Relaxed structures from a DFT study of a Si vacancy near the interface of HfO2/SiO2 on Si0.75Ge0.25(001) strained to Si

They can include metastable forms and reference structures, such as a clean host or a free molecule. Learned potentials proposed many of the starting structures, and made any amorphous part.

A periodic cell (Ge22H4Hf33O130Si99, charge -2), relaxed in r2SCAN:
288
Lattice="10.8885 0 0 0 10.8885 0 1.0626 -0.3853 38.1647" pbc="T T T"
O 2.871 2.724 0.047
O 8.353 8.102 0.104
Si 9.51 9.245 0.239
Si 4.072 3.824 0.259
Si 2.033 7.031 0.33
Si 4.104 9.351 0.313
Si 1.624 1.714 0.354
Si 7.244 6.959 0.44
Si 7.521 1.779 0.524
Si 9.159 3.547 0.513
Si 0.283 8.112 1.538
Ge 2.857 0.017 1.574
Si 8.533 0.023 1.661
Si 5.693 2.733 1.652
Si 3.095 5.471 1.671
Ge 5.624 8.153 1.67
Ge 0.097 2.734 1.78
Ge 8.345 5.37 1.774
Si 4.321 1.321 2.993
Ge 1.585 4.173 3.036
Si 9.865 6.761 3.016
Si 1.562 9.483 3.024
Ge 7.056 9.586 3.014
Si 4.365 6.774 3.149
Si 9.794 1.269 3.192
Si 6.931 4.077 3.162
Si 5.628 -0.034 4.448
Ge 2.961 2.699 4.394
Si 8.367 2.693 4.439
Ge 8.438 8.127 4.383
Si 2.952 8.158 4.443
Si 0.278 5.492 4.506
Si 0.284 10.819 4.496
Si 5.669 5.444 4.563
Si 1.618 1.322 5.842
Si 6.998 1.348 5.768
Si 4.23 4.103 5.83
Si 9.759 4.072 5.793
Si 9.784 9.489 5.808
Si 1.692 6.775 5.878
Si 7.052 6.841 5.862
Si 4.359 9.422 5.897
Ge 8.37 -0.017 7.146
Ge 5.631 2.723 7.141
Si 3.011 -0.013 7.202
Si 0.232 2.723 7.173
Si 8.415 5.458 7.166
Ge 0.24 8.109 7.199
Ge 3.161 5.555 7.402
Si 5.634 7.969 7.384
Si 9.715 1.391 8.51
Si 1.568 4.135 8.504
Ge 6.783 4.35 8.523
Si 6.993 9.52 8.533
Si 4.293 1.391 8.595
Si 9.709 6.806 8.605
Ge 1.694 9.443 8.598
Si 5.068 6.121 9.401
Si 5.678 0.024 9.924
Si 11.058 -0.014 9.897
Si 2.933 2.84 9.893
Ge 8.247 2.803 9.889
Si 11.104 5.459 9.93
Si 8.332 8.209 9.941
Ge 3.19 7.937 10
Si 1.521 1.44 11.101
Si 6.755 6.868 11.079
Si 9.644 4.16 11.229
Si 4.3 4.346 11.16
Si 1.534 6.84 11.338
Si 4.335 9.582 11.298
Si 9.663 9.581 11.332
Si 6.951 1.404 11.359
Ge 2.894 0.14 12.483
Ge 10.999 2.703 12.51
Ge 8.178 5.533 12.529
Si 5.572 2.854 12.622
Si 2.93 5.544 12.693
Ge 5.678 8.233 12.736
Si 11.042 8.217 12.661
Si 8.297 0.034 12.771
Ge 1.5 4.104 13.882
Si 1.597 9.62 13.864
Si 4.244 1.414 13.99
Si 9.613 6.875 13.97
Si 9.731 1.362 14.051
Si 6.919 4.15 14.067
Si 4.202 6.945 14.161
Ge 7.003 9.58 14.34
Si 2.596 2.527 15.198
Si 10.802 5.259 15.152
Si 0.513 0.212 15.286
Si 8.635 3.024 15.259
Si 3.238 8.814 15.321
Si 5.009 10.498 15.343
Si 5.811 5.79 15.407
Si 8.201 7.865 15.589
O 1.552 1.39 15.763
O 9.721 4.158 15.794
O 7.014 6.787 15.908
H 0.635 5.932 16.261
O 8.068 2.276 16.617
O 3.064 3.303 16.565
O 11.15 10.286 16.713
H 5.216 0.056 16.757
O 2.458 8.694 16.817
O 5.135 5.369 16.851
O 8.88 8.078 17.102
Si 1.248 9.391 17.65
Si 7.833 2.724 18.138
Si 2.576 3.399 18.089
O 6.429 3.527 18.199
O 1.046 3.986 18.206
O 10.008 5.925 18.194
Si 5.284 4.665 18.272
Si 9.769 7.521 18.331
O 11.2 8.274 18.375
O 9.207 3.466 18.641
O 2.665 1.936 18.761
O 3.787 4.255 18.79
Si 10.483 4.488 18.774
O 1.927 10.28 18.839
O 7.514 1.455 19.079
O 5.899 5.62 19.45
Si 2.041 0.773 19.661
O 8.997 7.766 19.788
O 11.428 1.292 20.052
O 6.662 10.072 20.141
Si 7.53 0.55 20.393
O 10.718 4.697 20.364
O 9.112 0.237 20.658
Si 6.369 5.192 20.938
O 2.9 0.581 21.025
Si 10.384 1.031 21.223
O 7.817 4.541 21.226
Si 9.187 7.991 21.377
Hf 5.996 8.786 21.446
O 5.276 4.155 21.588
O 6.369 6.652 21.678
O 7.041 1.234 21.774
O 3.243 5.757 21.825
O 10.347 8.949 21.785
Hf 9.71 4.461 21.961
O 10.022 2.411 22.078
O 4.148 8.229 22.064
O 9.315 6.574 22.231
O 7.841 8.56 22.212
O 2.838 3.144 22.324
Si 3.882 4.363 22.342
O 1.546 7.696 22.317
O 11.062 0.283 22.499
Si 3.008 7.181 22.536
O 5.404 10.26 22.724
Hf 3.129 1.03 22.922
O 11.282 4.807 23.301
Hf 0.691 9.235 23.292
O 2.589 9.954 23.45
Hf 7.574 6.62 23.482
Hf 6.572 0.848 23.664
O 4.888 1.94 23.729
O 1.59 1.812 23.898
O 3.837 4.593 24.004
O 6.463 4.992 23.98
Hf 10.433 1.538 24.116
O 8.852 4.857 24.113
O 8.403 1.967 24.161
O 3.34 7.197 24.211
O 5.877 7.598 24.215
Hf 1.841 3.825 24.326
Hf 4.444 9.185 24.277
O 11.458 7.824 24.826
Hf 10.424 6.026 24.885
O 8.723 7.441 24.942
O 10.636 10.598 24.896
O 6.225 10.142 25.038
Hf 5.037 5.909 25.146
O 3.719 0.321 25.229
Hf 7.499 3.595 25.17
O 10.997 3.065 25.42
O 1.375 5.474 25.62
O 6.572 1.663 25.689
Hf 4.536 2.179 25.87
O 2.715 3.004 26.055
O 5.584 3.997 26.093
Hf 2.156 7.307 26.17
O 3.717 8.76 26.187
O 6.7 6.258 26.487
O 3.756 6.009 26.667
O 8.607 9.758 26.679
O 9.789 5.987 26.764
Hf 6.822 -0.252 26.902
Hf 8.3 7.571 26.939
O 1.462 0.762 27.009
O 1.285 9.108 27.032
Hf 10.526 10.408 26.951
O 7.996 3.743 27.063
Hf 3.027 10.458 27.069
O 9.929 1.439 27.195
Hf 0.945 2.703 27.317
O 4.697 0.88 27.511
O 6.491 8.815 27.712
Hf 6.514 4.901 28.054
O 1.951 6.894 28.231
O 9.975 7.934 28.179
O 7.27 1.125 28.338
O 10.394 3.903 28.355
Hf 8.882 2.483 28.54
O 2.246 3.78 28.475
O 4.91 3.662 28.624
Hf 3.384 5.46 28.658
O 8.026 6.16 28.707
Hf 9.959 5.842 28.914
O 5.229 6.381 29.004
O 2.778 9.71 29.035
O 10.625 10.321 29.033
Hf 0.835 8.497 29.145
Hf 5.605 1.868 29.369
O 0.93 1.856 29.503
Hf 5.769 8.321 29.55
O 7.308 3.458 29.564
O 5.423 10.482 29.826
O 3.733 1.496 30.046
O 11.075 6.917 30.267
O 9.286 1.864 30.427
Hf 2.363 2.959 30.361
O 2.909 5.097 30.538
O 7.385 8.188 30.525
Hf 10.908 0.475 30.748
Hf 3.619 10.353 30.689
O 9.548 4.651 30.891
O 4.412 8.46 31.045
O 0.913 9.342 31.05
O 5.854 2.495 31.396
Hf 7.937 3.229 31.565
O 1.952 0.836 31.754
O 1.06 3.667 31.81
Si 10.581 4.483 32.117
Si 7.718 8.382 32.097
O 3.509 3.363 32.225
O 7.08 4.914 32.232
O 9.18 7.818 32.347
Hf 11.173 7.853 32.325
O 9.887 0.081 32.432
O 2.401 7.193 32.418
O 7.475 9.931 32.465
Hf 2.52 5.164 32.633
Si 4.839 2.584 32.68
O 7.807 1.679 32.77
O 11.242 5.794 32.778
O 6.508 7.571 32.913
O 3.21 9.816 32.853
O 4.266 1.089 33.012
Si 8.414 0.226 33.087
O 4.733 5.926 33.096
Hf 4.057 7.93 33.137
Si 2.75 0.456 33.15
O 9.754 3.564 33.205
Si 6.383 5.918 33.259
O 5.446 3.295 34.01
O 11.19 8.708 34.099
O 1.925 0.759 34.461
O 2.456 5.172 34.58
O 8.268 0.043 34.702
O 7.192 5.82 34.666
Si 9.982 3.409 34.885
O 3.418 7.578 34.973
O 11.513 2.858 35.193
O 8.781 2.48 35.39
O 9.643 4.894 35.398
O 9.262 7.447 35.385
O 3.491 2.516 35.455
Si 10.758 8.117 35.544
O 6.195 1.527 35.645
Si 1.961 1.934 35.602
Si 5.12 2.768 35.551
Si 8.496 6.039 35.639
Si 2.445 6.414 35.624
Si 7.808 1.211 35.731
O 11.819 6.936 35.847
O 5.464 3.754 36.793
O 10.844 9.178 36.786
O 1.875 1.237 37.049
O 2.848 5.842 37.079
O 7.895 5.952 37.132
O 8.14 0.756 37.222
H 10.684 3.576 37.335
H 5.812 9.542 37.263
O 4.067 7.858 37.968

A periodic cell (Ge22H4Hf33O130Si99, charge -2), relaxed in HSE06:
288
Lattice="10.8885 0 0 0 10.8885 0 1.0626 -0.3853 38.1647" pbc="T T T"
O 2.874 2.708 0.074
O 8.358 8.094 0.132
Si 4.07 3.807 0.277
Si 2.036 7.029 0.339
Si 9.513 9.233 0.257
Si 4.103 9.345 0.33
Si 1.628 1.699 0.371
Si 7.516 1.769 0.546
Si 9.149 3.531 0.537
Si 7.246 6.955 0.457
Ge 2.858 0.006 1.597
Si 0.286 8.102 1.554
Si 8.533 0.011 1.672
Si 5.691 2.721 1.674
Si 3.095 5.463 1.677
Ge 5.621 8.143 1.685
Ge 0.093 2.722 1.79
Ge 8.344 5.361 1.793
Si 4.322 1.308 3.012
Ge 1.582 4.166 3.039
Si 9.87 6.751 3.03
Si 1.56 9.472 3.039
Ge 7.055 9.579 3.025
Si 9.792 1.256 3.201
Si 6.927 4.067 3.176
Si 4.363 6.761 3.16
Ge 2.955 2.691 4.399
Si 8.367 2.683 4.442
Ge 8.439 8.119 4.388
Si 5.628 -0.046 4.462
Si 0.281 5.48 4.517
Si 2.952 8.147 4.451
Si 0.283 10.809 4.505
Si 5.667 5.433 4.575
Si 1.615 1.313 5.848
Si 6.999 1.34 5.77
Si 4.227 4.092 5.833
Si 9.758 4.062 5.795
Si 9.784 9.48 5.812
Si 1.697 6.766 5.886
Si 7.053 6.831 5.866
Si 4.357 9.408 5.907
Ge 8.37 -0.024 7.144
Ge 5.63 2.714 7.141
Si 3.01 -0.02 7.202
Si 0.229 2.713 7.172
Si 8.415 5.448 7.165
Ge 0.239 8.098 7.2
Ge 3.163 5.541 7.409
Si 5.637 7.956 7.393
Si 9.71 1.389 8.511
Si 1.561 4.126 8.503
Ge 6.768 4.358 8.518
Si 6.993 9.517 8.533
Si 4.289 1.385 8.594
Si 9.706 6.798 8.603
Ge 1.694 9.436 8.597
Si 5.049 6.142 9.361
Si 5.677 0.02 9.918
Si 11.054 -0.02 9.887
Si 2.93 2.837 9.887
Ge 8.236 2.806 9.878
Si 11.1 5.453 9.925
Si 8.33 8.203 9.935
Ge 3.193 7.929 9.992
Si 1.514 1.436 11.085
Si 4.299 4.353 11.14
Si 6.739 6.865 11.053
Si 9.636 4.158 11.218
Si 1.53 6.836 11.327
Si 4.334 9.579 11.289
Si 9.66 9.578 11.32
Si 6.945 1.403 11.351
Ge 2.889 0.138 12.465
Ge 10.992 2.698 12.491
Ge 8.161 5.533 12.507
Si 5.563 2.857 12.605
Si 11.036 8.212 12.645
Si 2.931 5.545 12.676
Ge 5.678 8.229 12.721
Si 8.295 0.03 12.752
Si 1.592 9.616 13.843
Ge 1.496 4.104 13.856
Si 9.6 6.873 13.946
Si 4.238 1.414 13.969
Si 9.726 1.356 14.031
Si 6.91 4.149 14.051
Si 4.201 6.945 14.144
Ge 7.003 9.576 14.319
Si 10.787 5.254 15.119
Si 2.59 2.526 15.175
Si 8.626 3.016 15.235
Si 0.512 0.21 15.26
Si 3.238 8.815 15.292
Si 5.007 10.496 15.309
Si 5.811 5.793 15.393
Si 8.2 7.863 15.575
O 1.546 1.39 15.729
O 9.709 4.152 15.754
O 7.012 6.789 15.889
H 0.611 5.924 16.234
O 3.048 3.301 16.544
O 8.074 2.268 16.599
H 5.215 0.047 16.724
O 11.158 10.29 16.689
O 5.138 5.377 16.838
O 2.467 8.705 16.793
O 8.882 8.073 17.086
Si 1.257 9.398 17.623
Si 7.838 2.728 18.115
Si 2.572 3.403 18.068
O 6.436 3.53 18.158
O 1.05 4.002 18.198
O 10.022 5.936 18.187
Si 5.289 4.661 18.251
Si 9.78 7.529 18.314
O 11.208 8.282 18.344
O 9.206 3.481 18.608
O 2.645 1.942 18.742
O 3.793 4.246 18.761
Si 10.484 4.496 18.761
O 1.929 10.286 18.817
O 7.517 1.478 19.078
O 5.9 5.6 19.441
Si 2.034 0.776 19.641
O 9.023 7.782 19.776
O 11.421 1.278 20.043
O 6.657 10.087 20.128
Si 7.525 0.561 20.384
O 10.7 4.687 20.352
O 9.105 0.246 20.655
Si 6.359 5.193 20.935
O 2.897 0.597 21.001
Si 10.38 1.031 21.217
O 7.803 4.547 21.238
Si 9.189 7.99 21.368
Hf 5.993 8.79 21.425
O 5.263 4.168 21.59
O 6.354 6.655 21.664
O 7.034 1.237 21.765
O 3.235 5.774 21.832
O 10.334 8.946 21.815
Hf 9.702 4.464 21.954
O 10.022 2.41 22.071
O 4.152 8.238 22.061
O 9.308 6.571 22.215
O 7.834 8.547 22.186
O 2.834 3.164 22.327
Si 3.874 4.381 22.346
O 1.554 7.721 22.316
O 11.058 0.287 22.493
Si 3.011 7.2 22.537
O 5.43 10.246 22.724
Hf 3.111 1.046 22.897
O 11.264 4.804 23.304
Hf 0.697 9.248 23.297
O 2.6 9.975 23.44
Hf 7.565 6.624 23.468
Hf 6.569 0.853 23.655
O 4.868 1.921 23.72
O 1.582 1.828 23.881
O 3.833 4.606 24.003
O 6.46 5.001 23.989
Hf 10.432 1.551 24.106
O 8.843 4.866 24.107
O 8.399 1.978 24.16
O 3.34 7.214 24.209
O 5.875 7.597 24.219
Hf 1.836 3.836 24.331
Hf 4.448 9.196 24.279
O 11.456 7.835 24.826
Hf 10.415 6.036 24.878
O 8.715 7.434 24.935
O 10.642 10.62 24.897
O 6.223 10.157 25.042
Hf 7.492 3.605 25.175
Hf 5.037 5.913 25.154
O 3.715 0.319 25.25
O 11.001 3.062 25.422
O 1.367 5.487 25.608
O 6.562 1.678 25.669
Hf 4.527 2.174 25.859
O 2.709 3.008 26.048
O 5.578 4.001 26.097
Hf 2.153 7.314 26.172
O 3.708 8.767 26.185
O 6.696 6.262 26.496
O 3.747 6.018 26.669
O 8.615 9.762 26.679
O 9.785 5.997 26.76
Hf 6.83 -0.246 26.902
Hf 8.303 7.57 26.937
O 1.467 0.766 27.025
O 1.286 9.116 27.041
Hf 10.534 10.424 26.953
O 7.984 3.746 27.071
Hf 3.028 10.459 27.083
O 9.937 1.45 27.211
Hf 0.943 2.705 27.322
O 4.7 0.898 27.513
O 6.504 8.83 27.722
Hf 6.514 4.91 28.063
O 1.946 6.896 28.229
O 9.976 7.926 28.183
O 7.266 1.138 28.332
O 10.39 3.91 28.357
Hf 8.879 2.493 28.547
O 2.247 3.779 28.48
O 4.915 3.681 28.643
Hf 3.383 5.463 28.66
O 8.029 6.167 28.707
Hf 9.961 5.852 28.911
O 5.221 6.397 29.005
O 2.781 9.709 29.05
O 10.629 10.32 29.032
Hf 0.833 8.5 29.148
Hf 5.604 1.875 29.371
O 0.929 1.863 29.522
O 7.308 3.459 29.575
Hf 5.776 8.333 29.558
O 5.42 10.487 29.821
O 3.736 1.502 30.054
O 11.073 6.92 30.268
O 9.276 1.857 30.426
Hf 2.365 2.965 30.367
O 2.901 5.094 30.538
O 7.385 8.202 30.541
Hf 3.625 10.362 30.7
Hf 10.903 0.473 30.751
O 9.557 4.632 30.918
O 4.429 8.479 31.061
O 0.897 9.341 31.052
O 5.862 2.488 31.409
Hf 7.94 3.228 31.576
O 1.955 0.826 31.761
O 1.075 3.669 31.828
Si 10.594 4.475 32.139
Si 7.728 8.389 32.108
O 3.524 3.374 32.222
O 7.088 4.909 32.258
O 9.188 7.825 32.349
Hf 11.177 7.851 32.333
O 9.892 0.088 32.439
O 2.414 7.196 32.425
O 7.488 9.934 32.484
Hf 2.53 5.169 32.638
Si 4.841 2.583 32.686
O 7.823 1.682 32.782
O 11.257 5.793 32.776
O 6.527 7.573 32.925
O 3.218 9.821 32.861
O 4.259 1.093 33.011
Si 8.426 0.231 33.1
O 4.752 5.94 33.11
Hf 4.067 7.934 33.148
Si 2.749 0.456 33.157
O 9.785 3.563 33.239
Si 6.4 5.924 33.276
O 5.438 3.282 34.024
O 11.187 8.697 34.111
O 1.928 0.762 34.467
O 2.47 5.184 34.583
O 8.28 0.046 34.714
O 7.205 5.828 34.682
Si 10 3.403 34.915
O 3.431 7.585 34.982
O 11.528 2.852 35.232
O 8.802 2.469 35.41
O 9.644 4.884 35.428
O 9.277 7.434 35.407
O 3.5 2.497 35.477
Si 1.971 1.919 35.623
Si 5.125 2.753 35.566
Si 2.461 6.421 35.63
Si 10.768 8.11 35.559
Si 7.821 1.209 35.745
O 6.21 1.523 35.651
Si 8.504 6.034 35.66
O 11.837 6.94 35.856
O 5.466 3.729 36.814
O 10.849 9.164 36.806
O 1.893 1.211 37.062
O 2.857 5.849 37.085
O 7.899 5.952 37.149
O 8.137 0.759 37.239
H 5.811 9.538 37.282
H 10.662 3.556 37.355
O 4.062 7.861 37.987

A periodic cell (Ge22H4Hf33O130Si99, charge -3, net moment 1 μB), relaxed in HSE06:
288
Lattice="10.8885 0 0 0 10.8885 0 1.0626 -0.3853 38.1647" pbc="T T T"
O 2.844 2.762 0.091
O 8.318 8.138 0.144
Si 9.482 9.27 0.244
Si 4.042 3.863 0.267
Si 2.006 7.068 0.33
Si 4.077 9.391 0.327
Si 1.605 1.74 0.368
Si 7.209 6.993 0.448
Si 7.49 1.804 0.536
Si 9.125 3.566 0.535
Si 0.25 8.139 1.537
Ge 2.834 0.057 1.59
Si 5.668 2.782 1.65
Si 8.511 0.051 1.667
Si 3.06 5.507 1.677
Ge 5.591 8.185 1.683
Ge 0.064 2.752 1.79
Ge 8.306 5.397 1.778
Si 4.293 1.388 2.983
Ge 1.542 4.205 3.036
Si 9.819 6.794 3.004
Si 1.525 9.515 3.012
Ge 7.028 9.626 3.018
Si 9.762 1.293 3.206
Si 6.899 4.107 3.174
Si 4.329 6.803 3.154
Si 5.602 0.046 4.411
Si 8.337 2.724 4.449
Ge 2.934 2.751 4.405
Ge 8.395 8.148 4.388
Si 2.908 8.197 4.421
Si 0.209 5.518 4.483
Si 0.257 10.841 4.498
Si 5.636 5.473 4.57
Si 1.581 1.358 5.838
Si 6.966 1.389 5.78
Si 9.71 4.106 5.811
Si 1.637 6.78 5.816
Si 4.343 9.505 5.809
Si 9.748 9.517 5.803
Si 4.169 4.184 5.851
Si 6.971 6.903 5.876
Ge 5.565 2.762 7.139
Si 2.994 0.009 7.166
Ge 8.334 -0.007 7.153
Si 0.213 2.754 7.18
Si 8.357 5.516 7.172
Ge 0.214 8.113 7.166
Si 5.462 8.029 7.312
Ge 3.156 5.735 7.389
Si 1.599 4.18 8.444
Si 9.728 1.374 8.495
Ge 6.786 4.323 8.542
Si 6.937 9.481 8.473
Si 4.284 1.376 8.59
Si 9.715 6.802 8.601
Ge 1.744 9.385 8.551
Si 11.085 -0.065 9.867
Si 5.694 0.001 9.897
Si 2.916 2.829 9.854
Ge 8.27 2.772 9.903
Si 11.12 5.433 9.905
Si 5.264 5.808 9.903
Ge 3.33 7.797 9.895
Si 8.315 8.197 9.901
Si 1.545 1.392 11.068
Si 9.684 4.13 11.224
Si 6.908 6.849 11.235
Si 4.39 9.503 11.244
Si 4.268 4.166 11.316
Si 1.601 6.786 11.285
Si 9.682 9.533 11.305
Si 6.975 1.347 11.354
Ge 2.935 0.071 12.427
Ge 11.025 2.644 12.482
Ge 8.288 5.476 12.619
Si 11.093 8.165 12.614
Si 5.624 2.744 12.695
Si 2.93 5.505 12.721
Si 8.328 -0.02 12.758
Ge 5.707 8.219 12.768
Si 1.628 9.58 13.82
Ge 1.504 4.045 13.87
Si 4.253 1.323 13.997
Si 9.752 1.32 14.029
Si 9.705 6.851 14.012
Si 6.955 4.098 14.098
Si 4.231 6.903 14.16
Ge 7.042 9.55 14.359
Si 0.531 0.159 15.243
Si 2.605 2.473 15.184
Si 10.848 5.201 15.181
Si 8.665 2.964 15.274
Si 3.252 8.766 15.295
Si 5.843 5.753 15.412
Si 5.029 10.434 15.352
Si 8.245 7.833 15.604
O 1.562 1.334 15.731
O 9.742 4.109 15.776
O 7.06 6.745 15.869
H 0.707 5.818 16.299
O 3.045 3.283 16.531
O 8.121 2.199 16.624
O 11.157 10.214 16.647
H 5.216 -0.004 16.764
O 5.161 5.356 16.847
O 2.466 8.646 16.774
O 8.888 8.046 17.118
Si 1.259 9.348 17.609
Si 7.854 2.682 18.137
Si 2.576 3.379 18.066
O 6.45 3.486 18.117
O 1.058 3.981 18.206
O 10.024 5.902 18.189
Si 5.312 4.622 18.26
Si 9.788 7.494 18.349
O 11.223 8.235 18.338
O 9.218 3.449 18.61
O 2.646 1.905 18.697
O 3.81 4.208 18.748
Si 10.49 4.468 18.789
O 1.929 10.263 18.767
O 7.52 1.441 19.096
O 5.927 5.554 19.438
Si 2.034 0.746 19.61
O 9.05 7.764 19.799
O 11.425 1.248 20.015
O 6.667 10.043 20.125
Si 7.542 0.505 20.399
O 10.701 4.664 20.369
O 9.131 0.203 20.636
O 2.917 0.559 20.943
Si 6.367 5.163 20.95
Si 10.398 0.998 21.21
O 7.799 4.485 21.216
Si 9.187 7.968 21.403
Hf 5.969 8.77 21.449
O 5.251 4.147 21.578
O 6.378 6.622 21.666
O 7.063 1.18 21.778
O 3.192 5.73 21.82
O 4.114 8.169 21.778
O 10.323 8.927 21.864
Hf 9.681 4.428 21.974
O 10.028 2.375 22.052
O 9.299 6.534 22.212
O 7.834 8.52 22.203
O 2.825 3.133 22.279
Si 3.857 4.355 22.33
O 1.558 7.721 22.302
O 11.109 0.269 22.472
Si 3.029 7.2 22.465
O 5.389 10.211 22.737
Hf 3.118 1.024 22.838
O 11.245 4.771 23.289
Hf 0.729 9.232 23.312
O 2.651 9.965 23.445
Hf 7.564 6.628 23.493
Hf 6.576 0.82 23.676
O 4.837 1.864 23.675
O 1.614 1.797 23.879
O 3.829 4.565 23.989
O 6.445 4.996 23.979
Hf 10.447 1.53 24.108
O 8.833 4.851 24.101
O 3.394 7.231 24.125
O 8.412 1.967 24.16
O 5.876 7.613 24.192
Hf 1.824 3.82 24.315
Hf 4.461 9.229 24.38
O 11.464 7.834 24.832
Hf 10.412 6.027 24.866
O 8.743 7.433 24.922
O 10.682 10.612 24.899
O 6.306 10.129 25.025
Hf 5.019 5.916 25.136
Hf 7.472 3.592 25.172
O 3.815 0.245 25.334
O 11.006 3.03 25.408
O 6.519 1.7 25.622
O 1.376 5.477 25.558
Hf 4.494 2.21 25.829
O 2.679 3.03 26.038
O 5.557 4.009 26.099
Hf 2.121 7.293 26.204
O 3.665 8.685 26.194
O 6.704 6.266 26.456
O 3.729 5.999 26.658
O 9.837 5.986 26.75
O 8.624 9.764 26.696
Hf 8.336 7.62 26.939
Hf 6.686 10.613 26.95
Hf 10.527 10.406 26.962
O 1.539 0.755 27.085
O 7.977 3.744 27.058
O 1.304 9.111 27.082
O 9.975 1.443 27.219
Hf 3.123 10.416 27.156
Hf 0.963 2.667 27.326
O 4.651 1.153 27.558
O 6.695 8.708 27.769
Hf 6.531 4.964 28.045
O 1.91 6.858 28.238
O 10.009 7.922 28.176
O 7.247 1.157 28.319
O 10.392 3.893 28.361
Hf 8.867 2.478 28.524
O 2.259 3.758 28.493
O 4.916 3.803 28.694
Hf 3.405 5.449 28.666
O 8.065 6.153 28.699
Hf 9.996 5.845 28.883
O 5.212 6.453 28.985
O 10.622 10.318 29.046
O 2.771 9.694 29.127
Hf 0.837 8.508 29.166
Hf 5.591 1.946 29.326
Hf 5.779 8.371 29.523
O 0.92 1.863 29.558
O 7.303 3.469 29.56
O 5.424 10.515 29.77
O 3.754 1.535 30.102
O 11.059 6.927 30.29
O 9.251 1.855 30.419
Hf 2.353 2.968 30.382
O 2.88 5.11 30.545
O 7.358 8.199 30.562
Hf 3.661 10.396 30.723
Hf 10.885 0.477 30.756
O 9.55 4.627 30.933
O 4.466 8.525 31.1
O 11.735 9.353 31.08
O 5.854 2.534 31.413
Hf 7.923 3.244 31.55
O 1.949 0.835 31.777
O 1.068 3.682 31.85
Si 7.701 8.41 32.118
O 3.507 3.396 32.245
Si 10.583 4.482 32.152
O 7.089 4.935 32.258
Hf 11.145 7.857 32.326
O 2.404 7.218 32.422
O 9.159 7.848 32.38
O 9.876 0.119 32.462
O 7.466 9.96 32.487
Hf 2.513 5.191 32.63
Si 4.834 2.611 32.683
O 7.806 1.715 32.792
O 11.24 5.804 32.793
O 3.222 9.844 32.89
O 4.256 1.122 33.029
O 6.511 7.597 32.958
Si 8.403 0.26 33.099
O 4.742 5.953 33.111
Hf 4.064 7.953 33.132
Si 2.746 0.477 33.167
O 9.782 3.577 33.264
Si 6.389 5.942 33.272
O 5.428 3.311 34.029
O 11.178 8.712 34.114
O 1.924 0.788 34.479
O 2.453 5.209 34.588
O 8.247 0.071 34.717
O 7.192 5.835 34.685
Si 9.987 3.425 34.924
O 3.426 7.612 34.987
O 11.513 2.877 35.257
O 8.794 2.49 35.437
O 9.266 7.45 35.42
O 3.485 2.53 35.496
O 9.628 4.9 35.458
Si 1.959 1.948 35.624
Si 5.108 2.792 35.562
Si 2.454 6.452 35.621
Si 10.758 8.13 35.553
Si 7.801 1.236 35.745
O 6.192 1.565 35.676
Si 8.487 6.053 35.658
O 11.831 6.972 35.882
O 5.437 3.778 36.811
O 10.819 9.194 36.8
O 1.876 1.241 37.068
O 2.853 5.88 37.084
O 7.866 5.989 37.147
O 8.114 0.775 37.243
H 5.787 9.578 37.279
H 10.661 3.598 37.365
O 4.029 7.911 37.998
